When Au6CuZn8 in R-3 is calculated with r²SCAN, the orbital-resolved DOS at E_F for Cu 3d (eV⁻¹ per Cu atom) is 0.12, the orbital-resolved DOS at E_F for Au 5d (eV⁻¹ per Au atom) is 0.053 and the orbital-resolved DOS at E_F for Zn 3d (eV⁻¹ per Zn atom) is 0.006.

We ran r²SCAN on Cu4Ga3La2Pd in P-4m2 and found that its orbital-resolved DOS at E_F for La 5d (eV⁻¹ per La atom) is 0.90, its orbital-resolved DOS at E_F for La 4f (eV⁻¹ per La atom) is 0.11, its orbital-resolved DOS at E_F for Pd 4d (eV⁻¹ per Pd atom) is 0.27, its orbital-resolved DOS at E_F for Cu 3d (eV⁻¹ per Cu atom) is 0.15, its orbital-resolved DOS at E_F for Ga 4s (eV⁻¹ per Ga atom) is 0.055 and its orbital-resolved DOS at E_F for Ga 4p (eV⁻¹ per Ga atom) is 0.77.

When CuPb3Zr5 in P6_3/mcm is calculated with r²SCAN, the orbital-resolved DOS at E_F for Zr 4d (eV⁻¹ per Zr atom) is 1.05, the orbital-resolved DOS at E_F for Cu 3d (eV⁻¹ per Cu atom) is 0.11, the orbital-resolved DOS at E_F for Pb 6s (eV⁻¹ per Pb atom) is 0.009 and the orbital-resolved DOS at E_F for Pb 6p (eV⁻¹ per Pb atom) is 0.10.

We ran r²SCAN on AuDyNi4 in F-43m and found that its orbital-resolved DOS at E_F for Dy 5d (eV⁻¹ per Dy atom) is 0.44, its orbital-resolved DOS at E_F for Ni 3d (eV⁻¹ per Ni atom) is 0.97 and its orbital-resolved DOS at E_F for Au 5d (eV⁻¹ per Au atom) is 0.084.

We ran r2SCAN+rVV10 on La5Bi3 in P63/mcm and found that its orbital-resolved DOS at E_F for La 5d (eV⁻¹ per La atom) is 0.97, its orbital-resolved DOS at E_F for La 4f (eV⁻¹ per La atom) is 0.082, its orbital-resolved DOS at E_F for Bi 6s (eV⁻¹ per Bi atom) is 0.005 and its orbital-resolved DOS at E_F for Bi 6p (eV⁻¹ per Bi atom) is 0.069.

We ran r²SCAN on CaGa4Zn2 in C2/m and found that its orbital-resolved DOS at E_F for Ca 3d (eV⁻¹ per Ca atom) is 0.14, its orbital-resolved DOS at E_F for Zn 3d (eV⁻¹ per Zn atom) is 0.007, its orbital-resolved DOS at E_F for Ga 4s (eV⁻¹ per Ga atom) is 0.030 and its orbital-resolved DOS at E_F for Ga 4p (eV⁻¹ per Ga atom) is 0.19.

When Pd9YZn2 in P4/mmm is calculated with r²SCAN, the orbital-resolved DOS at E_F for Y 4d (eV⁻¹ per Y atom) is 0.56, the orbital-resolved DOS at E_F for Pd 4d (eV⁻¹ per Pd atom) is 0.94 and the orbital-resolved DOS at E_F for Zn 3d (eV⁻¹ per Zn atom) is 0.018.

When MgZnZr in P4mm is calculated with r²SCAN, the orbital-resolved DOS at E_F for Zr 4d (eV⁻¹ per Zr atom) is 1.16 and the orbital-resolved DOS at E_F for Zn 3d (eV⁻¹ per Zn atom) is 0.014.

When AgCaSi in Imm2 is calculated with r²SCAN, the orbital-resolved DOS at E_F for Ca 3d (eV⁻¹ per Ca atom) is 0.30, the orbital-resolved DOS at E_F for Ag 4d (eV⁻¹ per Ag atom) is 0.026 and the orbital-resolved DOS at E_F for Si 3p (eV⁻¹ per Si atom) is 0.15.

When Na3Ag2IrO6 in C2/m is calculated with r²SCAN, the orbital-resolved DOS at E_F for Ag 4d (eV⁻¹ per Ag atom) is 0.50, the orbital-resolved DOS at E_F for Ir 5d (eV⁻¹ per Ir atom) is 0.40 and the orbital-resolved DOS at E_F for O 2p (eV⁻¹ per O atom) is 0.28.

When orthorhombic C3Fe7 in Pnma is calculated with r²SCAN, the orbital-resolved DOS at E_F for Fe 3d (eV⁻¹ per Fe atom) is 0.56 and the orbital-resolved DOS at E_F for C 2p (eV⁻¹ per C atom) is 0.14.

When niobium digermanide in I4/mmm is calculated with r²SCAN, the orbital-resolved DOS at E_F for Nb 4d (eV⁻¹ per Nb atom) is 0.57, the orbital-resolved DOS at E_F for Ge 4s (eV⁻¹ per Ge atom) is 0.019 and the orbital-resolved DOS at E_F for Ge 4p (eV⁻¹ per Ge atom) is 0.12.

We ran r²SCAN on Hf2Ta4Ga3C3 in C2/c and found that its orbital-resolved DOS at E_F for Hf 5d (eV⁻¹ per Hf atom) is 0.32, its orbital-resolved DOS at E_F for Ta 5d (eV⁻¹ per Ta atom) is 0.44, its orbital-resolved DOS at E_F for Ga 4s (eV⁻¹ per Ga atom) is 0.010, its orbital-resolved DOS at E_F for Ga 4p (eV⁻¹ per Ga atom) is 0.13 and its orbital-resolved DOS at E_F for C 2p (eV⁻¹ per C atom) is 0.055.

We ran r²SCAN on Al5Ba2InSr3 in P-6m2 and found that its orbital-resolved DOS at E_F for Ba 5d (eV⁻¹ per Ba atom) is 0.64, its orbital-resolved DOS at E_F for Sr 4d (eV⁻¹ per Sr atom) is 0.54, its orbital-resolved DOS at E_F for In 5s (eV⁻¹ per In atom) is 0.011, its orbital-resolved DOS at E_F for In 5p (eV⁻¹ per In atom) is 1.75 and its orbital-resolved DOS at E_F for Al 3p (eV⁻¹ per Al atom) is 0.38.

When Au2BaGa in Pmmn is calculated with r²SCAN, the orbital-resolved DOS at E_F for Ba 5d (eV⁻¹ per Ba atom) is 0.43, the orbital-resolved DOS at E_F for Au 5d (eV⁻¹ per Au atom) is 0.088, the orbital-resolved DOS at E_F for Ga 4s (eV⁻¹ per Ga atom) is 0.076 and the orbital-resolved DOS at E_F for Ga 4p (eV⁻¹ per Ga atom) is 0.73.

When AuBa2Ge3 in Fmmm is calculated with r²SCAN, the orbital-resolved DOS at E_F for Ba 5d (eV⁻¹ per Ba atom) is 0.18, the orbital-resolved DOS at E_F for Au 5d (eV⁻¹ per Au atom) is 0.022, the orbital-resolved DOS at E_F for Ge 4s (eV⁻¹ per Ge atom) is 0.007 and the orbital-resolved DOS at E_F for Ge 4p (eV⁻¹ per Ge atom) is 0.13.

When BaSr8Au4 in C2/m is calculated with r²SCAN, the orbital-resolved DOS at E_F for Ba 5d (eV⁻¹ per Ba atom) is 1.27, the orbital-resolved DOS at E_F for Sr 4d (eV⁻¹ per Sr atom) is 0.56 and the orbital-resolved DOS at E_F for Au 5d (eV⁻¹ per Au atom) is 0.021.

We ran r2SCAN+rVV10 on O8Os2Sr in C2/m and found that its orbital-resolved DOS at E_F for Sr 4d (eV⁻¹ per Sr atom) is 0.062, its orbital-resolved DOS at E_F for Os 5d (eV⁻¹ per Os atom) is 1.06 and its orbital-resolved DOS at E_F for O 2p (eV⁻¹ per O atom) is 0.36.

When CuGaY2 in P2_1/m is calculated with r²SCAN, the orbital-resolved DOS at E_F for Y 4d (eV⁻¹ per Y atom) is 0.75, the orbital-resolved DOS at E_F for Cu 3d (eV⁻¹ per Cu atom) is 0.096, the orbital-resolved DOS at E_F for Ga 4s (eV⁻¹ per Ga atom) is 0.020 and the orbital-resolved DOS at E_F for Ga 4p (eV⁻¹ per Ga atom) is 0.40.

We ran r²SCAN on Fe5GaHf6 in Immm and found that its orbital-resolved DOS at E_F for Hf 5d (eV⁻¹ per Hf atom) is 0.38, its orbital-resolved DOS at E_F for Fe 3d (eV⁻¹ per Fe atom) is 0.36, its orbital-resolved DOS at E_F for Ga 4s (eV⁻¹ per Ga atom) is 0.016 and its orbital-resolved DOS at E_F for Ga 4p (eV⁻¹ per Ga atom) is 0.38.

When AgPtSb6 in C2/m is calculated with r2SCAN+rVV10, the orbital-resolved DOS at E_F for Pt 5d (eV⁻¹ per Pt atom) is 0.33, the orbital-resolved DOS at E_F for Ag 4d (eV⁻¹ per Ag atom) is 0.16, the orbital-resolved DOS at E_F for Sb 5s (eV⁻¹ per Sb atom) is 0.067 and the orbital-resolved DOS at E_F for Sb 5p (eV⁻¹ per Sb atom) is 0.39.

We ran r²SCAN on Ag2Mg5Pd in Pbam and found that its orbital-resolved DOS at E_F for Pd 4d (eV⁻¹ per Pd atom) is 0.13 and its orbital-resolved DOS at E_F for Ag 4d (eV⁻¹ per Ag atom) is 0.026.

We ran r²SCAN on Sc4NS2 in Cmmm and found that its orbital-resolved DOS at E_F for Sc 3d (eV⁻¹ per Sc atom) is 0.62, its orbital-resolved DOS at E_F for N 2p (eV⁻¹ per N atom) is 0.035 and its orbital-resolved DOS at E_F for S 3p (eV⁻¹ per S atom) is 0.040.

We ran r²SCAN on CrPd3 in I4/mmm and found that its orbital-resolved DOS at E_F for Cr 3d (eV⁻¹ per Cr atom) is 1.39 and its orbital-resolved DOS at E_F for Pd 4d (eV⁻¹ per Pd atom) is 0.79.

We ran r²SCAN on Cl2O5Ra3Tl2 in I4/mmm and found that its orbital-resolved DOS at E_F for Tl 6s (eV⁻¹ per Tl atom) is 0.039, its orbital-resolved DOS at E_F for Tl 6p (eV⁻¹ per Tl atom) is 0.004, its orbital-resolved DOS at E_F for Ra 6d (eV⁻¹ per Ra atom) is 0.001, its orbital-resolved DOS at E_F for O 2p (eV⁻¹ per O atom) is 0.13 and its orbital-resolved DOS at E_F for Cl 3p (eV⁻¹ per Cl atom) is 0.008.

We ran r²SCAN on Au5As in Amm2 and found that its orbital-resolved DOS at E_F for Au 5d (eV⁻¹ per Au atom) is 0.076, its orbital-resolved DOS at E_F for As 4s (eV⁻¹ per As atom) is 0.022 and its orbital-resolved DOS at E_F for As 4p (eV⁻¹ per As atom) is 0.42.

When Pd3RhTe6 in R3 is calculated with r²SCAN, the orbital-resolved DOS at E_F for Pd 4d (eV⁻¹ per Pd atom) is 0.38, the orbital-resolved DOS at E_F for Rh 4d (eV⁻¹ per Rh atom) is 0.49, the orbital-resolved DOS at E_F for Te 5s (eV⁻¹ per Te atom) is 0.046 and the orbital-resolved DOS at E_F for Te 5p (eV⁻¹ per Te atom) is 0.57.

We ran r²SCAN on Ca2MgPt4Sn3 in P-4m2 and found that its orbital-resolved DOS at E_F for Ca 3d (eV⁻¹ per Ca atom) is 0.39, its orbital-resolved DOS at E_F for Pt 5d (eV⁻¹ per Pt atom) is 0.35, its orbital-resolved DOS at E_F for Sn 5s (eV⁻¹ per Sn atom) is 0.051 and its orbital-resolved DOS at E_F for Sn 5p (eV⁻¹ per Sn atom) is 0.60.

When Mn3Rh in Immm is calculated with r²SCAN, the orbital-resolved DOS at E_F for Mn 3d (eV⁻¹ per Mn atom) is 0.45 and the orbital-resolved DOS at E_F for Rh 4d (eV⁻¹ per Rh atom) is 0.27.

We ran r²SCAN on B2 YbZn in Pm-3m and found that its orbital-resolved DOS at E_F for Yb 5d (eV⁻¹ per Yb atom) is 0.64, its orbital-resolved DOS at E_F for Yb 4f (eV⁻¹ per Yb atom) is 0.82 and its orbital-resolved DOS at E_F for Zn 3d (eV⁻¹ per Zn atom) is 0.007.

We ran r²SCAN on Ga6Pt3Sr in P2_1/m and found that its orbital-resolved DOS at E_F for Sr 4d (eV⁻¹ per Sr atom) is 0.45, its orbital-resolved DOS at E_F for Pt 5d (eV⁻¹ per Pt atom) is 0.23, its orbital-resolved DOS at E_F for Ga 4s (eV⁻¹ per Ga atom) is 0.055 and its orbital-resolved DOS at E_F for Ga 4p (eV⁻¹ per Ga atom) is 0.39.

When Mg2MoNi9 in R3m is calculated with r²SCAN, the orbital-resolved DOS at E_F for Mo 4d (eV⁻¹ per Mo atom) is 0.45 and the orbital-resolved DOS at E_F for Ni 3d (eV⁻¹ per Ni atom) is 0.70.